Computed values

1. Mg3Zn9Al2 (space group Immm): r²SCAN wavelength of the reflectance dip 690 nm, reflectivity at the bottom of the spectral dip 70 %
2. Ca3AlN (space group Pm-3m): r²SCAN wavelength of the reflectance dip 480 nm, reflectivity at the bottom of the spectral dip 16 %
3. RbTe2O6 (space group Fd-3m): r²SCAN wavelength of the reflectance dip 520 nm, reflectivity at the bottom of the spectral dip 0.0 %
4. CsTl2Br4 (space group Cmcm): r2SCAN+rVV10 wavelength of the reflectance dip 450 nm, reflectivity at the bottom of the spectral dip 8 %
5. CrFe4Ir (space group F-43m): r²SCAN wavelength of the reflectance dip 540 nm, reflectivity at the bottom of the spectral dip 53 %
6. La3PdAg2In3 (space group P-62m): r²SCAN wavelength of the reflectance dip 400 nm, reflectivity at the bottom of the spectral dip 42 %
7. Ti2Rh2Zn3 (space group C2/m): r²SCAN wavelength of the reflectance dip 420 nm, reflectivity at the bottom of the spectral dip 45 %
8. CoZnGe (space group P4/nmm): r²SCAN wavelength of the reflectance dip 580 nm, reflectivity at the bottom of the spectral dip 40 %